Calculated properties

When F6KLiRh (space group No. 149) is calculated with r2SCAN+D3(BJ), the magnetic moment per atom is 0.11 μ_B/atom.

When a (11-20)-oriented surface of AuCrTe2 (space group No. 166) (5.9 Å film) is calculated with r2SCAN meta-GGA, the magnetic moment per atom is 0.75 μ_B/atom.

We ran MS-B86bl on a (001) film of C2Nb2V (about 11 Å thick (on the ordered crystal's own axes), with Cr for the outermost V) and found that its magnetic moment per atom is 0.30 μ_B/atom.

We ran DFT (PBEsol) on a (1 0 0)-oriented surface of rutile chromium dioxide (space group No. 136) (4.4 Å film) and found that its magnetic moment per atom is 0.67 μ_B/atom.

We ran DFT (PBEsol) on a (1 0 0)-oriented surface of double perovskite SFRO (space group No. 87) (5.5 Å film) and found that its magnetic moment per atom is 0.30 μ_B/atom.

We ran HSEsol on a (10-10)-oriented surface of Ag2Cr2Se6Ti (space group No. 162) (16.3 Å film) and found that its magnetic moment per atom is 0.55 μ_B/atom.

We ran vdW-DF-cx on a (100) film of IrNi4 (about 8 Å thick ({310} on the underlying cubic axes), with Pt for the outermost Ni) and found that its magnetic moment per atom is 0.45 μ_B/atom.

We ran r2SCAN meta-GGA on a (0 0 1)-oriented surface of F8Ni2Pt (space group No. 12) (4.2 Å film) (remark: not the ground state) and found that its magnetic moment per atom is 0.36 μ_B/atom.